DFT results

When a (1 0 0)-oriented BAl₂As₂Sb surface (space group No. 44) (t_film = 7.8 Å) is calculated with DFT (PBEsol), the specific surface energy is 0.81 J/m^2.

We ran SevenNet-l3i5 (machine-learned potential) on SnGeO4 (space group Cmmm) and found that its formation enthalpy is -1.58 eV per atom.